Computed values

According to PBEsol ΔSCF on r2SCAN+rVV10 geometries, a surface Ir atom (bonded to 9 Ir, and to O of the adsorbate; 1.2 Å below the adsorbate-free surface's top heavy atom) beside adsorbed atomic O on (2×2) phase of fcc-site O on Ir(111) at 1/4 ML coverage (adsorbed at an areal density of 0.98/nm²) has an Ir 4f7/2 binding energy (referenced to the Fermi level, calibrated to one measured line) of 60.49 eV and a XPS chemical shift of Ir 4f7/2 from the substrate component of -0.31 eV.